{"compound": "NiRuCuSi", "space_group": "F-43m", "method": "r2SCAN", "single-crystal elastic constant C11 [GPa]": 311, "single-crystal elastic constant C12 [GPa]": 205, "single-crystal elastic constant C44 [GPa]": 108}